Computed values

r2SCAN+rVV10 gives cubic Ba₂HfTaO₆ [Fm3̄m, cubic] a theoretical band gap of 0.0 eV.
r2SCAN+rVV10 predicts that tetragonal Hg₉Po₄Se₅ [I4̄m2, tetragonal] has a magnetic moment of 0.0 μB per atom.
r2SCAN, of the electrons alone, at long wavelengths predicts that InGeSiP [Cc] has a birefringence of 0.262 and a refractive index of 3.659.
r2SCAN gives a (1 1 0)-oriented tetragonal VS₂ surface [I4̄m2, tetragonal] a work function of 5.7 eV.
r2SCAN predicts that cubic Ta₃SiN₄ [Pm3̄m, cubic] has a shear modulus of 91 GPa and a Young's modulus of 247 GPa.
r2SCAN predicts that Ba2SrAg3Cu3Si3Te12 [P1] has a shear modulus of 17 GPa and a Young's modulus of 44 GPa.
r2SCAN+U gives orthorhombic CaSmFeO₄ [Aem2, orthorhombic] (remark: 4f moments left out) a largest atomic moment of 3.87 μB, a magnetisation of 0.00 T and a lead of parallel spins over the best other order of -215 meV per magnetic atom.
r2SCAN predicts that trigonal Ca₉In₃O₂ [P3̄m1, trigonal] (remark: the magnetic order is undecided) has a largest atomic moment of 0.15 μB and a magnetisation of 0.01 T.